{"compound": "Mg + La system (two neutral atoms in free space)", "system": "lowest electronic state found, relative to the separated-atom limit", "method": "scalar-relativistic MP2", "remark": "not checked against measurements; less sure, as one determinant describes the pair poorly", "interaction energy (2.4 Å apart) [eV]": 1.399}